DFT results

niobium mononitride in #187, vacancy-assisted Ga migration, occupying the Nb lattice site, associated with a missing Nb atom; PBEsol on r2SCAN geometries (remark: the same calculation in r2SCAN missed its lab check); extrinsic diffusion activation energy (fixed vacancy concentration) 2.39 eV
ScAl in #221, vacancy-assisted Ca migration, begun from Ca on an Al site and an Al vacancy, lowest pair configuration with Ca relocated to an Sc site; r2SCAN (remark: this method missed its lab check; the whole cell distorts, so it may depend on the cell's size; an upper bound); extrinsic diffusion activation energy (fixed vacancy concentration) 2.75 eV
IrAl in #221, vacancy-assisted K migration, occupying the Al lattice site, associated with a missing Al atom; optB86b-vdW on r2SCAN geometries (remark: the same calculation in r2SCAN missed its lab check; may not be converged with the cell's size; an upper bound); extrinsic diffusion activation energy (fixed vacancy concentration) 2.32 eV
titanium disilicide in #70, vacancy-assisted Os migration, substitutional on the Ti site, paired with V_Ti, lattice parameters a < b < c; optB86b-vdW on r2SCAN geometries (remark: the same calculation in r2SCAN missed its lab check); extrinsic diffusion activation energy (fixed vacancy concentration) 3.91 eV
molybdenum monophosphide in #187, vacancy-assisted Ni migration, occupying the Mo lattice site, associated with a missing Mo atom; RPBE on r2SCAN geometries (remark: the same calculation in r2SCAN missed its lab check); extrinsic diffusion activation energy (fixed vacancy concentration) 3.44 eV